According to r²SCAN+rVV10, orthorhombic K2MnAuS4 (space group Fddd) has a magnetic moment at the Au site of -0.07 μB, a magnetic moment at the Mn site of 2.26 μB and a magnetic moment at the S site of -0.07 μB.
According to r2SCAN, cubic FeNi7 (space group Fm-3m) has a magnetic moment at the Fe site of 3.13 μB.
At the r2SCAN level, rhombohedral chromic sulfide (Cr2S3) (space group R-3c) shows a magnetic moment at the Cr site of 2.79 μB and a magnetic moment at the S site of -0.09 μB. Measurements on Cr2S3 (β, R-3) find an ordered moment of 1.72 μB (for Cr, 4.2 K, Cr I site).
At the r²SCAN+rVV10 level, cubic Eu3SbN (space group Pm-3m) shows a magnetic moment at the Eu site of 6.64 μB, a magnetic moment at the Sb site of -0.14 μB and a magnetic moment at the N site of -0.30 μB.
At the r2SCAN level, orthorhombic Fe2Ni3Rh3 (space group Pmmm) shows a magnetic moment at the Fe site of 3.27 μB.
According to r2SCAN, monoclinic PaTcO5 (space group C2/c) has a magnetic moment at the Pa site of 0.06 μB and a magnetic moment at the Tc site of 1.10 μB.
According to r2SCAN, tetragonal Nb2WCo9 (space group P4/mmm) has a magnetic moment at the Nb site of -0.31 μB and a magnetic moment at the W site of -0.26 μB.
According to r²SCAN+U+rVV10, monoclinic YCrF6 (space group C2/m) has a magnetic moment at the Cr site of 2.39 μB.
According to r2SCAN, tetragonal Y2NiRh3Ge4 (space group P-4m2) has a magnetic moment at the Ni site of 0.52 μB.
At the r2SCAN level, tetragonal CePu2PN5 (space group I4/mcm) shows a magnetic moment at the Ce site of 0.90 μB and a magnetic moment at the Pu site of 4.08 μB.
At the r2SCAN level, LuFe2 (space group P63/mmc) shows a magnetic moment at the Lu site of -0.45 μB.
According to r²SCAN+rVV10, monoclinic Tl3MnSb2Se6 (space group C2/m) has a magnetic moment at the Mn site of 4.23 μB.
At the r2SCAN level, Mn2Fe (space group Cmcm) shows a magnetic moment at the Fe site of 2.92 μB.
At the r2SCAN level, Ti3VGa2 (space group P-3m1) shows a magnetic moment at the V site of 1.49 μB.
At the r2SCAN level, orthorhombic V6MoCr5 (space group Cmmm) shows a magnetic moment at the Mo site of 0.40 μB.
At the r²SCAN+rVV10 level, monoclinic K2NaNpBr6 (space group P21/c) shows a magnetic moment at the Np site of 3.76 μB.
At the r2SCAN level, tetragonal La2Y2Ge2O (space group I4/mmm) shows a magnetic moment at the La site of 0.20 μB, a magnetic moment at the Y site of 0.03 μB and a magnetic moment at the Ge site of -0.04 μB.
At the r²SCAN+rVV10 level, monoclinic RbCeTiSe4 (space group P21/m) shows a magnetic moment at the Ce site of 0.99 μB.
At the r2SCAN level, orthorhombic Ti12SnSb3 (space group Pmmm) shows a magnetic moment at the Sn site of -0.05 μB.
According to r2SCAN, monoclinic IrO(PO4) (space group C2/c) has a magnetic moment at the Ir site of 0.42 μB.
At the r2SCAN level, hexagonal YZrFe8B2 (space group P6/mmm) shows a magnetic moment at the Y site of -0.26 μB, a magnetic moment at the Zr site of -0.58 μB and a magnetic moment at the B site of -0.16 μB.
According to r2SCAN, orthorhombic LaNi4Rh (space group Cmmm) has a magnetic moment at the La site of -0.08 μB and a magnetic moment at the Rh site of 0.36 μB.
At the r²SCAN+rVV10 level, trigonal TlPu2I6 (space group P-31m) shows a magnetic moment at the Pu site of 5.28 μB and a magnetic moment at the I site of -0.04 μB.
According to r²SCAN+U+rVV10, monoclinic TlCu(SO4)(OH) (space group P21/m) has a magnetic moment at the Cu site of 0.74 μB.
According to r2SCAN, tetragonal Zr4MnZn3 (space group P4/mmm) has a magnetic moment at the Mn site of 3.40 μB.
At the r²SCAN+U level, monoclinic YbPuGe2O7 (space group C2) shows a magnetic moment at the Yb site of -0.73 μB and a magnetic moment at the Pu site of 4.20 μB.
At the r²SCAN+U+rVV10 level, monoclinic K2MnI2Br4 (space group C2/m) shows a magnetic moment at the Mn site of 3.79 μB, a magnetic moment at the I site of -0.17 μB and a magnetic moment at the Br site of -0.10 μB.
At the r²SCAN+U level, CeHfF7 (space group P21) shows a magnetic moment at the Ce site of 0.94 μB.
According to r2SCAN, tetragonal Sc5CBi2Sb (space group P4/mmm) has a magnetic moment at the C site of -0.05 μB.
According to r²SCAN+U, monoclinic FeInCrF6 (space group C2) has a magnetic moment at the Fe site of 3.50 μB and a magnetic moment at the Cr site of 2.42 μB.
At the r²SCAN+U level, Ba2CaCuNi2F14 (space group Cc) shows a magnetic moment at the Cu site of -1.14 μB.
At the r2SCAN level, monoclinic Li2CePaSe4 (space group P2/m) shows a magnetic moment at the Ce site of 1.12 μB and a magnetic moment at the Pa site of 1.30 μB.